When MgP$_2$ (Cmce) (300 K) is calculated with r²SCAN, the phonon thermal conductivity is 3.5 W/m-K, the isotopically pure κ$_{ph}$ is 3.5 W/m-K, the κ$_L$ at 100 nm grain size is 2.6 W/m-K, the lattice component of thermal diffusivity is 1.8 mm²/s, the volumetric specific heat at constant volume is 1.92 MJ/(m³ K) and the heat-capacity-weighted mean anharmonic linewidth relative to frequency (%) is 2.2.
We ran r2SCAN+rVV10 on AgGa$_5$Se$_8$ (P-42m) (300 K) and found that its phonon thermal conductivity is 3.0 W/m-K, its isotopically pure κ$_{ph}$ is 3.0 W/m-K, its κ$_L$ at 100 nm grain size is 1.9 W/m-K, its lattice component of thermal diffusivity is 1.9 mm²/s, its volumetric specific heat at constant volume is 1.60 MJ/(m³ K) and its heat-capacity-weighted mean anharmonic linewidth relative to frequency (%) is 1.6.